Computed values

We ran r²SCAN+rVV10 on h-BN-like AlN with 16.7% Y substitution on the cation sublattice, layers constrained to be planar (clamped to the wurtzite phase's (0001) plane at 0% biaxial strain, one quasi-random Al40Y8N48 cell) (remark: not checked against measurements) and found that its a is 3.224 Å and its lattice parameter c is 4.668 Å.

We ran LAK on r²SCAN geometries on an In atom (bonded to 5 O; 2.84 Å from the defect) at interstitial H (charge -1; as H on metal; nearest metals Zn at 1.6 Å, In at 2.1 Å, Ga at 2.7 Å, In at 2.8 Å and In at 3.3 Å) in a-In–Ga–Zn–O with cation ratio In:Ga:Zn = 2:2:1 (remark: such values missed their lab check, which had only other elements; a learned potential made the glass; usually not the lowest form at this charge; includes a lasting rearrangement of the glass) and found that its ¹¹⁵In quadrupolar coupling constant C_Q is -225 MHz.

We ran rev-vdW-DF2 on F5Nb (space group C2/m, #12) (remark: has imaginary modes; on a k-mesh that can miss the band edges) and found that its calculated electronic band gap is 4.9 eV.

We ran r²SCAN ΔSCF on r²SCAN+rVV10 geometries on a surface Ir atom (bonded to 9 Ir, and to N of the adsorbate; 0.1 Å above the adsorbate-free surface's top heavy atom; one of 2 alike) beside intact adsorbed Sn(NMe2)4 on bare Ir(111) slab (coverage 0.98 per nm²) (remark: its lab check passed, but had no case like this; partly dissociated, with a bond stretched by over 18%; at best metastable, as a reacted form is lower) and found that its Ir 4f7/2 core-level binding energy (CLBE, Fermi-level reference, aligned to one measured peak) is 60.69 eV, its iridium 4f7/2 core-electron binding energy shift (ΔCEBE) from the same level in the substrate is -0.12 eV, its initial-state Ir 4f7/2 chemical shift referenced to the substrate signal is -0.22 eV and its final-state component of the Ir 4f7/2 CLS (referenced to the substrate line) is 0.10 eV.

When diffusion of the Co self-interstitial along the coincidence interface of B20 CoSi(001) with two sheets of graphene (matched at 4:15 surface cells, rotated by 15°, graphene strained by 0.8% and -3%) is calculated with r²SCAN+rVV10 (remark: the same calculation in r2SCAN missed its lab check; an idealized interface; the host has moments that may be an artifact; not relaxed in its magnetic state; the interface was relaxed in a higher electronic state), the segregation energy of the defect from the CoSi lattice interior (negative = trapped at the boundary) is -4.29 eV.

We ran optB86b-vdW on r²SCAN geometries on Co impurity in HfN (space group Fm-3m, #225) (rich limits set by the pure elements or spontaneous vacancies, ignoring other compounds) (remark: the same calculation in r2SCAN missed its lab check) and found that its equilibrium Ea for Hf-vacancy-assisted diffusion from the ground-state site, Hf-rich is 6.20 eV, its Hf-rich equilibrium activation enthalpy of diffusion via V_N, with its most stable site as the zero of energy is 2.86 eV, its N-rich equilibrium activation enthalpy of diffusion via V_Hf, with its most stable site as the zero of energy is 3.01 eV and its equilibrium Ea for N-vacancy-assisted diffusion from the ground-state site, N-rich is 6.31 eV.

We ran rev-vdW-DF2 on an AbC AcB-stacked antiparallel heterobilayer of PtS2 on HfS2 (sites lettered from the bottom, anions in capitals, strained to a common lattice) (remark: not checked against measurements) and found that its dipole potential step (upper vacuum relative to lower vacuum) is -58.1 mV, its in-plane rigid-layer mode frequency is 16.2 cm⁻¹ and its rigid-layer breathing mode frequency is 31.9 cm⁻¹.

When F on C's site in 4H-SiC (space group P63mc) (4H polytype, hexagonal (h) C site, charge -1, F relaxed off the site, no free-carrier scattering, 1e20 defects/cm³) is calculated with HSE06 (partly with r²SCAN force constants) + T-matrix and Boltzmann transport (remark: the same calculation in r2SCAN missed its lab check on dopants that give free carriers; the defect's scattering is probably a little low; from a small supercell, whose images affect the defect strongly), the lattice thermal conductivity perpendicular to the c axis at 300 K is 180 W m-1 K-1 and the c-axis lattice thermal conductivity κL at 300 K is 157 W m-1 K-1.

When the band of the symmetric B-Cl stretch of Cl bonded to B (mixed with the motion of the slab's own bonds; Si-B stretch of B bonded to two Cl and Si; one mode per cell) at the reacting site after the step BCl3(g) → BCl2* + Cl* (at the two atoms of one dimer (bare Si and bare Si)) on (2×1) Si(001) with H termination everywhere else (2.4 nm² cell) is calculated with PBEsol (remark: not checked against measurements; the product may have lower forms), the per-cell infrared absorption intensity for light polarized normal to the surface is 1.1 km/mol.

When the gas-phase dissociative ionization e⁻ + CH2ClI → CH2Cl⁺ + I + 2 e⁻ is calculated with ωB97M-V//ωB97X-D3(BJ), the thermochemical threshold Eth(0 K) is 10.69 eV.

When rutile TiO2 ((110) film clamped to the lattice of RuO2, space group Cmm2, the ideal rutile cell's axes a ≤ b, single domain at 0 K and fixed strain) is calculated with PBEsol (remark: the same calculation in r2SCAN+rVV10 missed its lab check; the cell is polar, so this may be a frozen ferroelectric's response; undoped rutile TiO2 comes out much too soft), the effective out-of-plane k value over ±1 MV/cm is 147, the field-induced polarization perpendicular to the film at 1 MV/cm is 12.91 μC/cm2 and the out-of-plane Wst at 1 MV/cm is 6.46 J/cm³.

We ran transition-state theory on r²SCAN+rVV10 on the reaction MoOCl4 → MoOCl3* + Cl* on bare amorphous HfO2 (1.19 nm² cell, gas at 10 Pa) (remark: this method missed its lab check on sticking probabilities; an upper limit; no saddle was found; one patch of a glass that a learned potential made; other bonds change too; the adsorbed molecule has a nearly broken bond) and found that its log10(r_net / s⁻¹) per site at 150 °C, competing reactions neglected is 4.2, its log10(r_net / s⁻¹) per site at 250 °C, competing reactions neglected is 4.2, its log10(r_net / s⁻¹) per site at 350 °C, competing reactions neglected is 4.1 and its log10(r_net / s⁻¹) per site at 450 °C, competing reactions neglected is 4.1.

We ran ωB97M-V//ωB97X-D3(BJ) on the reactant complex of the gas-phase oxidative addition Ir(MeCp) + CH3CH2I → Ir(C2H5)(MeCp)I (triplet) (remark: not checked against measurements; strong spin-orbit coupling is left out) and found that its enthalpy relative to the separated reactants at 298 K is -141.0 kJ mol⁻¹.

When As-for-Si substitution at the (114)[1-10] symmetric tilt grain boundary in MoSi2 with the C11b structure (one solute atom per 0.81 nm²) is calculated with PBEsol (remark: not checked against measurements; the fracture surfaces are metastable), the Rice-Wang ΔW_sep per solute, no solute migration to a better surface site after cleavage (< 0 embrittling) is -0.40 eV.

When the loss of one F atom from adsorbed SiF2 to the Ni/Si-terminated NiSi(111) surface, leaving SiF* and F* is calculated with harmonic transition-state theory on RPBE//rev-vdW-DF2 (remark: the surface itself rearranges; no saddle, as the path falls straight to the products), the log10(kf/s⁻¹) at 200 °C is 5.8, the log10(kf/s⁻¹) at 300 °C is 6.9, the log10(kf/s⁻¹) at 400 °C is 7.7, the log10 of the reverse reaction rate per site in s⁻¹ at unit coverages and 300 °C is 2.0 and the log10 of the reactive sticking coefficient at 300 °C is 0.0.

When polar orthorhombic (Pca21) ZrO2 with Ca on 3.12% of the cation sites and compensating vacancies on 1.56% of the O sites ((001) film at +1% biaxial strain, one quasi-random Zr31CaO63 cell, lowest unconstrained path found for polarization reversal in 32 formula units) is calculated with HSE06 on r²SCAN+rVV10 geometries, the calculated electronic band gap (at the transition state) is 5.1 eV.

We ran CCSD(T)//PBE0-D3(BJ) on the gas-phase reaction Mg(dmap)2 → Mg(dmap) + dmap (dmap: 1-dimethylamino-2-propoxo) (remark: not checked against measurements) and found that its bond dissociation enthalpy (BDE) at 298 K is 508.9 kJ mol⁻¹.

We ran harmonic transition-state theory on RPBE//rev-vdW-DF2 on the reaction Ru(cyclo[CCHCHCHCH])(Cp)* → Ru(Cp)* + cyclo[CCHCHCHCH]* on Al-terminated RuAl(100) and found that its log10(kf/s⁻¹) at 200 °C is 7.0, its log10(kf/s⁻¹) at 300 °C is 8.1, its log10(kf/s⁻¹) at 400 °C is 8.8 and its log10 of the reverse reaction rate per site in s⁻¹ at unit coverages and 300 °C is 5.4.

When the band of the Si-O stretch of OH bonded to Hf and Si (mixed with the motion of the slab's own bonds; one mode per cell) at the reacting site after the step Hf-O-H* + SiCl4 → Hf-O-SiCl3* + HCl (earlier: HfCl4 binds at O-H and loses Cl as HCl, then H2O replaces the grafted group's Cl with OH, releasing HCl (three times)) on α-cristobalite SiO2(101) with a single-silanol density of 4.9 nm⁻² (1.6 nm² cell) is calculated with rev-vdW-DF2 (remark: such values missed their lab check in r2SCAN+rVV10; the product may have lower forms), the ω_harm is 811 cm⁻¹.

We ran r²SCAN+rVV10 on a free-standing (100) slab of polar orthorhombic (Pca21) Hf0.5Zr0.5O2 with 8 cation layers (polar axis c, Hf and Zr in alternate planes, bare) (remark: not checked against measurements) and found that its average bond length of 2-fold coordinated O at the negative polar surface is 2.02 Å, its mean Bader charge qB of oxygen with 2 cation neighbours at the negatively polarised face is -1.27 e, its average bond length of 3-fold coordinated O at the negative polar surface is 2.08 Å, its mean Bader charge qB of oxygen with 3 cation neighbours at the negatively polarised face is -1.31 e, its average bond length of 4-fold coordinated O at the negative polar surface is 2.23 Å and its mean Bader charge qB of oxygen with 4 cation neighbours at the negatively polarised face is -1.35 e.

We ran r²SCAN with semicore states on an O atom (bonded to 1 In and 3 Zn at 1.95 to 2.22 Å) in indium zinc oxide (amorphous, 1 In per 3 Zn) (defect-free, quenched sample 1) (remark: such values missed their lab check; a learned potential made the glass) and found that its ¹⁷O QCC (C_Q) is 1.90 MHz.

When a freestanding corundum-type Ga2O3 (α phase, R-3c) nanosheet with (11-20) faces and a thickness of 7 cation layers (indexed on a 5.0 × 5.0 × 13.4 Å cell, bare) is calculated with r²SCAN+rVV10 (remark: not checked against measurements), the layer-averaged bond length for cation layer 1 (layer 1 outermost, both faces averaged) is 1.930 Å, the layer-averaged bond length for cation layer 2 (layer 1 outermost, both faces averaged) is 1.967 Å, the layer-averaged bond length for cation layer 3 (layer 1 outermost, both faces averaged) is 1.985 Å and the layer-averaged bond length for cation layer 4 (layer 1 outermost, both faces averaged) is 1.983 Å.

When an In atom (bonded to 6 O; 3.26 Å from the defect) at interstitial H (charge +1; as a hydroxyl; nearest metals Ga at 2.3 Å, Ga at 2.4 Å, Ga at 2.5 Å, In at 3.1 Å and In at 3.2 Å) in indium gallium oxide (amorphous, 1 In per 5 Ga) is calculated with r2SCAN (remark: not checked against measurements; a learned potential made the glass; without the cell's charged background, about 0.2 eV higher per unit of positive charge; with the core hole its sign may differ), the initial-state In 1s core-level shift (CLS) from the mean In binding energy in the defect-free film is -0.06 eV and the change in the atom's initial-state In 1s binding energy on introducing the defect is 0.25 eV.

When wurtzite GaN with 12.5% Be and 12.5% Hf on the cation sublattice (stress-free, one quasi-random Ga36Be6Hf6N48 cell) is calculated with r²SCAN+rVV10, the effective coordination number of Ga is 4.0, the mean bond length around Ga is 1.948 Å, the effective coordination number of Hf is 4.0, the mean bond length around Hf is 2.034 Å, the effective coordination number of Be is 3.9 and the mean bond length around Be is 1.823 Å.

We ran RPBE//rev-vdW-DF2 on CH3N(CH)CCHN(CH2)CH2(ads) → CH3N(C)CCHN(CH2)CH2(ads) + H(ads) on Ni-terminated δ-Ni2Si(100) (axes b < a < c) and found that its reaction barrier measured from the adsorbed reactant is 0.99 eV.

When an O vacancy holding one H in amorphous In-W oxide (In:W = 14:1) (charge -1, with H bonded to W at 1.76 Å, W at 2.11 Å, and 2.30 Å from the nearest O) is calculated with r2SCAN (remark: a learned potential made the glass; this method's wavenumbers just missed their lab check), the highest-frequency H vibrational mode (harmonic) is 1751 cm⁻¹ and the Bader charge on H is -0.42 e.

When Y/F co-substituted polar orthorhombic ZrO2, Y at 12.5% of the cation sublattice and F at 6.25% of the anion sublattice (stress-free, one quasi-random Zr28Y4O60F4 cell, single domain, axis 1 the long one and 3 along the polarization as counted from fluorite) is calculated with PBEsol (remark: not checked against measurements), the piezoelectric stress coefficient e33 is -1.26 C/m², the piezoelectric stress coefficient e31 is -1.22 C/m², the piezoelectric stress coefficient e32 is -1.40 C/m², the piezoelectric stress coefficient e15 is -0.18 C/m² and the piezoelectric stress coefficient e24 is 0.68 C/m².

When the MoF4···HF product complex formed by gas-phase abstraction from MoF5 by atomic hydrogen (triplet) is calculated with PBE0-D3(BJ)//ωB97X-D3(BJ) (remark: not checked against measurements), the enthalpy relative to the separated reactants at 298 K is -207.7 kJ mol⁻¹.

We ran r²SCAN+rVV10 on the reaction B-O + HCl → B-Cl + H-O of one molecule with one B-O bond in BPSG with an atomic ratio B:P:Si = 3:2:14 (modeled as Si28B6P4O75) (at one 1.35 Å bond picked for a low product, with the attacked B bonded to 3 O, and the leaving O to 1 B and 1 Si at an angle of 134° to the bond, at the transition state) (remark: the glass is a bond-switching model; the attacked bond doesn't fully break) and found that its imaginary normal-mode frequency with the remainder of the glass matrix immobilized is 423 cm⁻¹, its B–O distance (attacked atom to leaving atom) is 1.48 Å, its distance from the molecule-derived Cl to the attacked B site is 2.58 Å, its r(Cl_mol···H_transferred) is 1.96 Å and its r(leaving O···transferred H) is 1.03 Å.

We ran PBEsol + Boltzmann transport with a constant mean free path on C2LaNi (space group Amm2, #38) (r2SCAN structure, axes a < b < c) (remark: not checked against measurements) and found that its transverse ordinary magnetoresistance Δρ/ρ0 (three-axis mean, B × mean free path = 100 T·nm) is 0.42 %, its transverse ordinary magnetoresistance Δρ/ρ0 (three-axis mean, B × mean free path = 1000 T·nm) is 23 %, its relative resistivity change from orbital motion in a longitudinal magnetic field, averaged over three axes at Bℓ = 100 T nm is 0.27 % and its relative resistivity change from orbital motion in a longitudinal magnetic field, averaged over three axes at Bℓ = 1000 T nm is 14 %.

We ran r²SCAN+rVV10 on an unsupported orthorhombic GeO2(001) film (α-PbO2 type, Pbcn, 10 cation layers) (indexed on a 4.3 × 5.3 × 4.8 Å cell, bare) (remark: not checked against measurements; the k-mesh can miss a band edge) and found that its electron affinity E_vac − EC (bulk EC, avg. of both faces) is 5.34 eV.

When a Ga atom (bonded to 5 O; 3.67 Å from the defect) at an O vacancy (charge +2; the missing O was bonded to 1 Ga and 3 Zn; nearest metals Zn at 2.2 Å, Zn at 2.4 Å, Ga at 2.7 Å, Zn at 2.9 Å and In at 3.5 Å) in a-In–Ga–Zn–O with cation ratio In:Ga:Zn = 1:2:1 is calculated with r2SCAN (remark: such values missed their lab check; a learned potential made the glass), the ⁷¹Ga C_Q is -10.4 MHz and the EFG tensor asymmetry is 0.78.